{"formula": "Sn4Ge2Se3Te3", "sg": "P2/m", "case": "+1% biaxial strain in the (001) plane", "xc": "DFT (PBEsol)", "volume [Å^3/atom]": 27.1}
{"formula": "BaMoSe3", "sg": "P63/mmc", "case": "at 1 GPa", "xc": "r2SCAN meta-GGA", "volume [Å^3/atom]": 25.8}